We ran r²SCAN on SnBa4TeS4 in I4/mmm and found that its formation energy per atom is -1.95 eV/atom.

When NaAs4O6Br in C2/m is calculated with HSE, the theoretical smallest direct band-gap energy Eg,dir is 4.55 eV.

When YSbO2S in P2_1/m is calculated with GGA-PBE, the theoretical smallest direct band-gap energy Eg,dir is 0.78 eV.

When VTlI4 in P-1 is calculated with r2SCAN+U+rVV10, the volume is 36.3 Å³ per atom.

When NiCoPt2O6 in R3 is calculated with r2SCAN+U, the volume is 10.7 Å³ per atom.

When Ca2Pd4GeAs in Pmn21 is calculated with r²SCAN, the volume is 18.5 Å³ per atom.

We ran r²SCAN on CuFeON(CN)5 in I4mm and found that its volume is 19.6 Å³ per atom.

When BiYTe3 in R-3m is calculated with HSE, the theoretical energy band gap is 1.03 eV.

We ran r2SCAN+U on Cr4Na3O12 in C2 and found that its density is 2.84 g cm⁻³ and its decomposition energy (negative if stable) is 32 meV/atom.

We ran rev-vdW-DF2 on HgTl2O2 in Pnnm and found that its formation energy per atom is -0.56 eV/atom.

When Ga2IrEu in Cmcm is calculated with r²SCAN, the magnetic moment per atom is 1.74 μ_B/atom.

We ran r²SCAN on ReVBr6 in R3 and found that its r²SCAN-calculated μ_0M_s is 0.00 T.

When VFeAs2 in P21/m is calculated with r²SCAN, the magnetic moment per atom is 0.00 μ_B/atom.

When Rb2PdP2 in Cmcm is calculated with r²SCAN, the volume is 29.0 Å³ per atom.

When TaNbCr4 in F-43m is calculated with r²SCAN, the formation energy per atom is 0.10 eV/atom.

We ran r²SCAN on TaLiO2 in P6_3/mmc and found that its volume is 9.5 Å³ per atom.

When Ga4Ir4Ca in P4/mmm is calculated with r²SCAN, the density is 12.27 g cm⁻³, the decomposition energy (negative if stable) is -29 meV/atom, the E_coh is 5.25 eV/atom and the N(EF) is 0.27 per eV per atom.

We ran r2SCAN+rVV10 on RaBr2 in Fm-3m and found that its magnetic moment per atom is 0.00 μ_B/atom.

We ran r²SCAN on SnMgN2 in I4_1/amd and found that its formation energy per atom is -0.41 eV/atom.

We ran r2SCAN+rVV10 on Zn2AgCs3As3 in P-62m and found that its formation energy per atom is -0.46 eV/atom.

We ran r2SCAN+U on InEu in Pm-3m and found that its total-energy difference between valence configurations (trivalent minus divalent) is 0.89 eV per ion and its relative volume decrease for the 2+ → 3+ valence transition is 13.6 %.

When K2SbCl6 in P-1 is calculated with r²SCAN, the theoretical energy band gap is 0.21 eV.

We ran r²SCAN on SnCoSc in Cm and found that its spin polarisation of the current along its most favourable direction is 0.0 %, its largest altermagnetic band splitting is 0.00 eV, its mean altermagnetic spin-splitting energy ⟨ΔE⟩ is 0.000 eV and its altermagnetic (AM) stabilisation energy ΔE = min(E_non-AM) − min(EAM) is -5.8 meV per magnetic atom.

We ran r2SCAN+rVV10 on In3TlS5 in C2/m and found that its shear modulus is 19 GPa and its Young's modulus E is 49 GPa.